{"compound": "Ta2RhAl3", "space_group": "P63/mmc", "method": "PBEsol+DMFT", "largest lasting moment of a d shell in the paramagnet [μB]": 0.061, "largest instantaneous moment of a d shell [μB]": 1.160, "mass enhancement of the quasiparticles": 1.026}